DFT results

compound, system, theory, isotropic ¹⁴N hyperfine coupling a [MHz], axial ¹⁴N hyperfine coupling b (A∥ = a + 2b) [MHz], quadrupole coupling eQVzz/h of ¹⁴N [MHz], net spin on the atom (in its Voronoi cell) [electrons]
2H-AlN, "O_N–Li_Al pair, charge +1, spin 1, about Cs symmetry, nucleus: N with 3 Al at 1.86 Å and 1 Li at 1.98 Å, 3.28 Å from the atom with the most spin", DD-PBE0 on HSE06 geometries, 5.05, 2.95, 0.66, 0.137